LDA on rescaled PBEsol geometries predicts that a kink in the step along [1-11] on the (110) surface of W in Im-3m (unreconstructed, from the vicinal (13 11 -4) and (11 7 -2) surfaces with kinks 9.1 and 7.3 Å apart and terraces 9.3 and 8.7 Å wide, mean of its two sorts of kink) (remark: the same calculation in r2SCAN+rVV10 missed its lab check) has a kink formation energy of 456 meV, a mean distance between thermal kinks (estimated at 25 °C for independent kinks) of 7e+06 nm, a mean distance between thermal kinks (estimated at 200 °C for independent kinks) of 9800 nm and a mean distance between thermal kinks (estimated at 400 °C for independent kinks) of 350 nm. PBEsol on HSE06 geometries predicts that an iridium dopant on a titanium site in rutile TiO₂ in P4₂/mnm (charge +3, spin 1, about D2h symmetry, nucleus: O with 3 Ti at 1.94 to 1.98 Å, 3.54 Å from the atom with the most spin, mean of 4 alike) (remark: the ground state is unsure) has an isotropic ¹⁷O hyperfine coupling a of -1.48 MHz, an axial ¹⁷O hyperfine coupling b (A∥ = a + 2b) of -0.88 MHz, a quadrupole coupling eQVzz/h of ¹⁷O of 1.05 MHz and a net spin on the atom (in its Voronoi cell) of 0.010 electrons. DFT-r2SCAN gives an O vacancy with added 2 H near the interface of amorphous HfO2 on amorphous SiO2 (2.0 Å into the amorphous HfO2 from interface 1) (remark: one site in one model; the defect moves or rebonds away from this site; a lower structure may be missing; not checked against measurements) a binding energy (positive if bound) relative to 2 free H atoms (charge +2 before and after) of 4.76 eV and a binding energy (positive if bound) relative to 2 free H atoms (Fermi level at mid-gap of amorphous HfO2) of 4.76 eV. DFT-PBEsol predicts that the band of the O-H stretch of hydrogen-bonded OH bonded to Si (2 modes per cell) at the reacting site before the step O-Hf(C5H5)(OH)2* + H2O → O-Hf(OH)3* + CpH (earlier: HfCp(NMe2)3 binds at O-H and loses NMe2 as HNMe2, then H2O replaces the grafted group's NMe2 with OH, releasing HNMe2 (twice)) on (101)-oriented alpha-cristobalite SiO₂ with 4.9 Q3 Si-OH surface sites per nm² (in-plane cell area of 1.6 nm²) has a mean length of the stretching bonds of 1.004 Å. r²SCAN ΔSCF on r²SCAN+rVV10 geometries predicts that a C atom (bonded to 3 H and In; one of 3 alike) of intact adsorbed InMe3 on (0001) surface of β-Si₃N₄ with OH and NH coverages of 6.0 and 6.0 nm⁻² (surface concentration Γ = 0.67 nm⁻²) (remark: its lab check passed, but had no case like this; the surface is metastable, as it has a lower form) has a core-level C 1s binding energy (from the vacuum level of the adsorbate-free surface, calibrated to one measured line) of 288.75 eV. DFT-r2SCAN predicts that a gold dopant on a titanium site in tetragonal SrTiO₃ (charge -3, atom: O with 1 Ti at 1.86 Å, 1 Au at 1.98 Å and 2 Sr at 2.36 to 2.45 Å, 2.0 Å from the defect) has a Bader charge of O (ground state) of -1.15 e and a change in the Bader charge of O (from the perfect crystal) of 0.16 e. RPBE on r²SCAN geometries predicts that lanthanum diffusion by exchange with a vacancy in Ni₂Al₃ in P3̄m1 (substitutional on the Ni site, paired with V_Ni) (remark: not checked against measurements; an upper bound; activation energies built on it missed their lab check) has a migration barrier (within the (001) plane) of 2.84 eV and a upper bound on the migration barrier (in all three dimensions) of 3.34 eV. DFT-HSE06 predicts that an aluminum dopant on a silicon site complexed with the hydrogen interstitial in ZrSiO₄ in I4₁/amd (charge -1, spin 1/2, about C1 symmetry, nucleus: Al with 4 O at 1.71 to 1.78 Å, part of the defect, 3.86 Å from the atom with the most spin) (remark: this charge is never the stable one; the isotropic part lacks core polarization) has a principal ²⁷Al hyperfine value (smallest in size) of 2.83 MHz, a principal ²⁷Al hyperfine value (middle in size) of 2.90 MHz and a principal ²⁷Al hyperfine value (largest in size) of 4.33 MHz. r²SCAN with semicore states predicts that an O atom (bonded to 1 In and 2 Ga at 1.86 to 2.17 Å) in non-crystalline In-Ga oxide of metal composition In:Ga = 1:1 (melt-quench model no. 5, without defects) (remark: such values missed their lab check; a learned potential made the glass) has a quadrupole coupling C_Q of ¹⁷O of 4.54 MHz. transition-state theory on RPBE predicts that a single Bi adatom at a close-packed step of fcc Co(100) (remark: the same calculation in r2SCAN+rVV10 missed its lab check on barriers) has a rate per path of descending the step by a hop (25 °C) of 0.075 s⁻¹, a rate per path of descending the step by a hop (100 °C) of 35 s⁻¹, a rate per path of descending the step by a hop (250 °C) of 39000 s⁻¹ and a rate per path of descending the step by a hop (400 °C) of 1.9e+06 s⁻¹. r²SCAN+rVV10 gives the reaction Co* + Cl* + HCOOH(g) → Co(HCOO)* + HCl(g) at the added Co atom (originally bonded to 4 Cl) on CoCl₂(101̄4) with an extra CoCl₂ formula unit (surface area of 1.49 nm² per cell) (remark: not checked against measurements) a reaction energy of the ligand's uptake of -0.20 eV. PBEsol on HSE06 geometries gives interstitial O (charge 0; 6.5 Å into the Si from the Si/SiO2 interface at the channel's upper face; nearest its centre are O at 0.0 Å, Si at 1.6 Å and Si at 1.6 Å) in a stack of HfO2/SiO2 on Si(001) (remark: atoms' shifts narrowly missed their lab check; one small model of the interface) an initial-state Si 2p binding-energy shift caused by the defect (mean over 2 atoms 1.6 Å from the defect's centre) of 0.20 eV, an initial-state Si 2p binding-energy shift caused by the defect (mean over 2 atoms 3.0 Å from the defect's centre) of -0.18 eV, an initial-state Si 2p binding-energy shift caused by the defect (mean over 2 atoms 3.1 Å from the defect's centre) of -0.17 eV, an initial-state Si 2p binding-energy shift caused by the defect (mean over 2 atoms 3.2 Å from the defect's centre) of -0.15 eV, an initial-state Si 2p binding-energy shift caused by the defect (one atom 3.7 Å from the defect's centre) of 0.06 eV and an initial-state Si 2p binding-energy shift caused by the defect (one atom 3.8 Å from the defect's centre) of 0.06 eV. PBE0-D3(BJ)/SMD//B3LYP-D4 with no outer waters predicts that the aqueous conversion of [Fe(C2O4)(OH)(H2O)3]⁻ (octahedral, quintet, ligand bound by 2 carboxyl O) to [Fe(C2O4)(OH)(H2O)2]⁻ (trigonal bipyramidal, quintet, ligand bound by 2 carboxyl O) (balanced by liquid water; ligand, in any protonation state: oxalate) (remark: not checked against measurements) has a standard Gibbs energy change at 25 °C of -7.4 kJ/mol. r²SCAN ΔSCF on r²SCAN+rVV10 geometries gives an O atom (bonded to Mo, and to C of the surface) of intact adsorbed MoO2Cl2 on bare diamond(100), with symmetric dimers (2×1) (coverage 0.99 per nm²) (remark: its lab check passed, but had no case like this; partly dissociated, with a bond stretched by over 18%) a core-level O 1s binding energy (from the vacuum level of the adsorbate-free surface, calibrated to one measured line) of 536.99 eV. PBEsol ΔSCF on r²SCAN+rVV10 geometries predicts that a C atom (bonded to 2 H, O and C) of intact adsorbed EtOH on OH-terminated α-Al₂O₃(11̄02) with terminal and bridging OH densities of 4.1 and 4.1 nm⁻², respectively (surface concentration Γ = 0.82 nm⁻²) has a core-level C 1s binding energy (from the vacuum level of the adsorbate-free surface, calibrated to one measured line) of 291.71 eV. LAK on r²SCAN+rVV10 geometries gives 2H-MoTe2 (P63/mmc) with Tc on 4.17% of the Mo sites (5.4×10²⁰ cm⁻³) (bulk layered crystal, periodic array of neutral dopants, at the undoped r2SCAN+rVV10 lattice, site symmetry mm2, no spin-orbit coupling) (remark: not checked against measurements; another form is close in energy, and other methods may prefer it) a share of the conduction band edge on Tc of 6.5 % and a spin splitting of the conduction band edge (minority minus majority) of 0.030 eV. PBEsol on r²SCAN geometries predicts that Zn substituted at the Pd position in non-crystalline Pd₈₀Si₂₀ (average over sites) (remark: not checked against measurements; a learned potential made the glass; some hops end in hardly any well; only 2 sites gave a value; sites were chosen for an easy hop of the host's atom) has a barrier to hop into a neighbouring Pd vacancy of 0.19 eV. r²SCAN-D4/SMD//B3LYP-D4 gives GeH₂(OH)–SiH₃ + H₃O⁺(aq) (Ge–Si acid hydrolysis, SiGe cluster model) (3 added explicit waters, c(etchant) = 1 mol/L, associative path instead of the lowest path located) (remark: this method missed its lab check; rough, as a constrained structure stands in for a saddle; probably too high, as the hydronium must stay beside the bond; ωB97M-V's barriers for Ge and SiGe are far above those from measured etch rates) a Gibbs energy barrier at 25 °C (largest rise from the reactants or any minimum reached first) of 195.6 kJ/mol. LAK ΔSCF on r²SCAN geometries predicts that an O atom (neighbours Ga at 1.84 Å (which has 4 O), Ga at 1.88 Å (5 O), Zn at 2.02 Å (5 O), Zn at 2.25 Å (5 O)) in amorphous In-Ga-Zn-O (In:Ga:Zn = 1:1:4) (melt-quench model no. 6, without defects) (remark: not checked against measurements; a learned potential made the glass) has a core-level O 1s binding-energy shift (relative to its element's mean in the defect-free film) of 0.05 eV. DD-r²SCAN + one-dimensional multiphonon theory with HSE06 coupling predicts that a tin dopant on a gallium site complexed with the hydrogen interstitial in wurtzite GaN in P6₃mc (μ_tot(q = +1) = 1 μB, μ_tot(q = 0) = 0 μB, q = +1 in a metastable atomic configuration) (remark: one charge is never the lowest (negative U); such values missed their lab check badly, and real capture can be far faster) has a direct multiphonon capture cross-section at 300 K (hole capture at charge 0) of 7.9e-17 cm². r²SCAN with HSE06 band edges gives a rhenium dopant on a zinc site in ordered Mg₀.₅Zn₀.₅O in Pmc2₁ (alloy with ordered site occupancies, growth conditions best suited to forming the defect, μ_Re − μ_Re(elemental) = 0 eV, μ_Zn − μ_Zn(elemental) = -0.82 eV) (remark: the host itself is unstable; the chemical potentials are unsure; not checked against measurements) a formation energy with Fermi level at valence band top (charge +2) of -2.03 eV, a formation energy with Fermi level at valence band top (charge +1) of 1.07 eV, a formation energy with Fermi level at valence band top (charge 0) of 4.21 eV and a formation energy with Fermi level at valence band top (charge -1) of 8.28 eV. RPBE predicts that Mo_4/IrO₂(110) (clean surface) (without surface reaction) (remark: the same calculation in r2SCAN+rVV10 missed its lab check; may include a change of the surface itself; rests on an intact structure that is metastable against reacting with the surface; the thin slab distorts) has an energy of the heaped or upright form less the flat-lying form of 0.40 eV. r²SCAN+rVV10 with PBEsol's Born charges and ε∞ predicts that Ba-doped SrTiO₃ perovskite (4 Ba replacing Sr per 8 f.u.) (one quasi-random cell, (111) film at -2% biaxial strain, space group Cc, pseudocubic axes a ≤ b ≤ c, single domain at 0 K and fixed strain) (remark: this method missed its lab check; functionals disagree over twofold along one direction; functionals disagree on whether it's polar; for one orientation of the dopants; the cell is polar, so this may be a frozen ferroelectric's response; omits the quantum motion that keeps real SrTiO3 non-polar) has a lowest principal static permittivity of 146, a middle principal static permittivity of 154 and a highest principal static permittivity of 159. r²SCAN+rVV10 gives the reaction Hf(PEt3)2* + 4 F* → Hf vacancy + HfF4(PEt3)2(g) at a top Hf atom (originally bonded to 6 F; already out on the surface, 6.3 Å from its lattice site) on fluorinated m-HfO₂(1̄11), F areal density 18.3 × 10¹⁴ cm⁻² (reconstructed surface, 1.31 nm² cell) (remark: not checked against measurements; crowded by its periodic images; the surface has many rebuilt forms, and lower ones may exist; the surface is metastable, as it has a lower form) a desorption energy of the etch product of 4.34 eV. optB88-vdW//rev-vdW-DF2 predicts that Al(N(CH3)2)3 adsorbed on Al-terminated θ-CuAl2(001) precovered with 6.6 I per nm² (1.83 nm² cell) (remark: the same calculation in rev-vdW-DF2 missed its lab check on clean surfaces) has an adsorption energy (negative if bound) of -0.98 eV. optB86b-vdW on r²SCAN geometries predicts that beryllium diffusion by exchange with a vacancy in TiSi₂ in Cmcm (substituting for Si, with an Si vacancy partner, cell setting a < c < b) (remark: not checked against measurements) has a solute-vacancy binding energy (positive if they attract) of -0.19 eV. DFT-r2SCAN gives a magnesium dopant on a copper site in cuprite (Cu₂O) (total magnetic moment 0 μB for q = +1 and 1 μB for q = 0) (remark: it has rearranged away from the named sites; depends on the cell's size) a mass-weighted displacement ΔQ between the charge states (+1/0) of 1.21 amu^½ Å and a largest displacement of an atom between the charge states (+1/0) of 0.06 Å. DFT-r2SCAN predicts that an In atom (with a share of the trapped electrons; neighbours O at 2.17, 2.21, 2.25 and 2.44 Å; nearest metal Ga at 3.18 Å; 4.09 Å from the defect) at interstitial H (charge -1; as a hydroxyl; nearest metals Ga at 2.2 Å, Zn at 2.3 Å, In at 2.4 Å, In at 3.0 Å and In at 3.0 Å) in amorphous In-Ga-Zn-O (In:Ga:Zn = 2:1:1) (remark: not checked against measurements; a learned potential made the glass; it may ionize in a larger cell; metals trap two of the electrons, and in HSE06 such forms are almost never as stable as charge +1; without the cell's charged background, about 0.2 eV higher per unit of positive charge; with the core hole its sign may differ) has an initial-state In 1s binding-energy shift (relative to its element's mean in the defect-free film) of 0.17 eV and an initial-state In 1s binding-energy shift (relative to the same atom without the defect) of -0.26 eV. ωB97M-V/SMD//B3LYP-D4 with 12 explicit outer waters and a learned potential's vibrations predicts that the aqueous conversion of [Mo(H3SiO4)(OH)3(H2O)] (trigonal bipyramidal, triplet, ligand bound by 1 O, protonated at O ×3) to [Mo(H3SiO4)(OH)3(H2O)2] (octahedral, triplet, ligand bound by 1 O, protonated at O ×3) (balanced by liquid water; ligand, in any protonation state: silicate) (remark: not checked against measurements; unsure by about 10 kJ/mol) has a standard Gibbs energy change at 25 °C of 8.0 kJ/mol. LAK on r²SCAN geometries predicts that an O atom (bonded to 2 In and 2 Ga; to 2 In and 1 Ga without the defect; 3.33 Å from the defect) at interstitial H (charge -1; as H on metal; nearest metals In at 1.7 Å, Ga at 2.6 Å, In at 2.8 Å, In at 3.0 Å and In at 3.4 Å) in non-crystalline In-Ga oxide of metal composition In:Ga = 2:1 (remark: such values missed their lab check; a learned potential made the glass; usually not the lowest form at this charge; includes a lasting rearrangement of the glass) has a quadrupole coupling C_Q of ¹⁷O of 1.84 MHz. HSE06 on r²SCAN geometries gives substitutional Si on the C site at the Si core of the 30° Shockley partial on the basal plane in SiC in P6₃mc (4H polytype, Burgers vector 1/3⟨1-100⟩, line along ⟨11-20⟩, glide plane (0001), core structure: glide set, with its core atoms paired along the line, one defect per 12.3 Å of line) (remark: not checked against measurements) a most stable charge state (at the core, Fermi level at mid-gap) of 0.00 e, a most stable charge state (in the bulk, Fermi level at mid-gap) of 0.00 e and a transition level above the bulk valence band (+1/0, in the bulk) of 0.29 eV. HSE06 ΔSCF on r²SCAN+rVV10 geometries predicts that a C atom (in C8H24HfN4; bonded to 3 H and N; C-N 1.44 Å; one of 6 alike) of reacted Hf(NMe2)4 (turned into C8H24ClHfN4 (with Cl from the slab, on Si)) on Cl/Si₀.₅Ge₀.₅(100)-(2×1) with two Cl per dimer, one on each atom (surface concentration Γ = 0.82 nm⁻²) (remark: not checked against measurements; one random arrangement of the alloy; other products may be lower) has a core-level C 1s binding-energy shift (relative to C bonded to 3 H and N in gaseous Hf(NMe2)4, a mean over 8 such atoms) of -0.23 eV.